First-principles data

Formula & Space group & Case & Functional & Remark & Result \\
\hline
TaMoSe4 & Pm & sheet, 3 layers & HSE12s & - & DOS within ~0.2 eV of E$_F$ 0.380 states/eV per atom \\
tetragonal ordered Mg$_{0.2}$Cd$_{0.8}$S$_{0.6}$Te$_{0.4}$ & I$\bar{4}$m2 & - & LDA & doubtful: it includes the strain energy of another functional's geometry & ΔE$_f$ -0.60 eV per atom \\